## ReWS3Se, atomically thin sheet
GGA-PBEsol results
mean NN distance: 2.404 Å
vertical distance between the top and bottom atoms: 3.450 Å
a: 3.128 Å
unit cell dimension b: 5.479 Å
Re-site bond length averaged over the 6 nearest neighbours: 2.412 Å

## LiSb2NbO6 in P4mm
DFT-LDA results
electron effective mass: 0.58 m0